Calculated properties

Task: estimate the r2SCAN result for Sc₃CoZn₂ (P4/mmm, no. 123) (remark: without LO-TO splitting).
Answer: maximum zone-center phonon frequency (no LO-TO splitting) 265 1/cm

Q: What does PBEsol give for the BaZnAl₃(1 0 0) surface (I4̄m2, no. 119) (6.7 Å film)?
A: The calculated energy band gap is 0.00 eV.

Task: estimate the optB88-vdW result for a neutral Mo vacancy in NbWMo2Si8 (I4/mmm) (24-atom cell).
Answer: electronic density of states near the Fermi level (within about 0.4 eV) 0.296 states/eV per atom

Task: estimate the r2SCAN+rVV10 result for Ag at the In position (Ag_In) in CoPdAu₂In (P3m1, no. 156) (1 in 6).
Answer: electronic density of states near the Fermi level (within about 0.4 eV) 0.447 states/eV per atom, M_tot per cell 0.012 μ_B and largest local spin magnetic moment μ_spin 2.139 μ_B

Task: estimate the PBEsol result for SrPbSe₂ (P4/mmm, no. 123).
Answer: ΔEf -1.32 eV per atom

Task: estimate the PBEsol result for Sr2Li3AgAl2Se8 (P2).
Answer: mass per unit volume 4.381 g/cm³, mean nearest-neighbour (NN) spacing 2.521 angstrom, cell parameter a 6.908 angstrom, length of lattice vector b 7.855 angstrom, unit cell dimension c 6.913 angstrom and conventional unit cell angle β 90.29 degrees

Q: What does optB88-vdW give for the neutral N interstitial (Nᵢ) in LaPt₄Zn (F4̄3m, no. 216) (24-atom cell, from the pure elements) (remark: doubtful: it includes the strain energy of another functional's geometry)?
A: The energy of formation is 1.94 eV.

Task: estimate the r2SCAN result for the Pd₃Ag₂Sn(0 1 0) surface (Cmmm, no. 65) (6.1 Å film).
Answer: electronic density of states near the Fermi level (within about 0.2 eV) 0.276 states/eV per atom

Task: estimate the SG4 result for the (11-20) surface of LaHfAu2Ga2 (P-6m2) (8.9 Å film).
Answer: work function Φ 4.09 eV

Q: What does HLE17 give for a neutral Se vacancy defect (v_Se) (next to 1 Hg and 3 Zn) in Hg₂Zn₅Se₂Te₅ (P1, no. 1) (28-atom cell) (remark: doubtful: a label or description may not fit the structure that was computed)?
A: The calculated maximum gap around the Fermi energy is 1.218 eV and the calculated energy gap between occupied and unoccupied states is 1.218 eV.

Q: What does mBEEF give for an atomically thin sheet of OsTlOCl₄ (C2/m, no. 12) (2 layers) (remark: doubtful)?
A: The work function Φ is 6.96 eV.

Task: estimate the AM05 result for Li at the Zn position (Li_Zn) (site 1 of 2) in Mg₃CdZn₂Te₆ (Cm, no. 8) (25% Li).
Answer: calculated maximum gap around the Fermi energy 1.629 eV and calculated energy gap between occupied and unoccupied states 0.000 eV